Simulation summary

orthorhombic CsNbO2F2 [Amm2] by r²SCAN → K0 59 GPa
Nd7Mn9O28 [Pm] by r²SCAN (remark: 4f moments left out) → largest atomic magnetic moment 3.14 μ_B, magnetization 0.00 T, E(lowest non-FM order) − E(FM) -8 meV per magnetic atom
antimonselite (antimony(III) selenide) by HSE → valence band complexity factor Nv*K* from HSE06 4.6, hole mass mh along the lowest-mass direction with the HSE06 hybrid functional 0.55 m_e, HSE06 hole effective mass along the heaviest direction 3.46 m_e, HSE06 minimum direct VB1–VB2 splitting near the VBM 0.00 eV, assured HSE06 complexity factor for holes 4.6, assured hole density-of-states effective mass (HSE06) 2.56 m_e
YSiTe3 [R-3] by HSE06+D3 → wavenumber of the most intense Raman band calculated with HSE06 121 1/cm, dS/dΩ of the strongest Raman line with ω > 50 cm⁻¹ (HSE06) 5632.8 10⁻⁹ per cm and steradian, HSE06 Raman efficiency summed over all non-longitudinal modes above 50 cm⁻¹ 13425.9 10⁻⁹ per cm and steradian, integrated intensity of the strongest Raman mode normalized to the total spectral area, calculated with HSE06 42 %, maximum phonon frequency ω_max at Γ (HSE06, no NAC) 525 1/cm
monoclinic Cu3OF4 [C2/c], temperature: 300 by Boltzmann equation in the hybrid HSE06 → mean frequency-normalised phonon linewidth at 300 K from HSE06 Boltzmann transport 2.78 %, relative coherence contribution to the lattice thermal conductivity at 300 K (BTE, HSE06) 11.20 %
cubic intermetallic Ra2Sn [Fm-3m] by r²SCAN → formation enthalpy -0.6 eV per atom
tetragonal magnesium cadmium selenide (Mg2Cd3Se5) [I-4m2], (001) surface by r2SCAN+rVV10 → surface formation energy 0.6 J m⁻²
HfTiAlB6 [P-6m2] by r2SCAN+rVV10 → mass density 6.58 g/cm3, formation energy ΔEcp relative to the most competing phases 67 meV atom⁻¹, atomization energy per atom 6.60 eV per atom, total DOS at the Fermi energy 0.17 per eV per atom